We ran LDA on PbSiGe$_{2}$ [No. 12] (uniaxial [010] strain of +3%) and found that its volume is 24.9 Å^3/atom. We ran r2SCAN on NiZrO$_{3}$ [No. 148] ((10$\bar{1}$0) plane strained biaxially by +1.5%) and found that its total magnetic moment per atom is 0.40 μB/atom. When Hf4CuGeN2 [P-6m2] is calculated with HSE06, the computed band gap E$_{g}$ is 0.00 eV. We ran PBEsol on BeZnGe$_{2}$As$_{4}$ [No. 121] (in the BeZnSn$_{2}$As$_{4}$ lattice) and found that its computed band gap E$_{g}$ is 0.00 eV.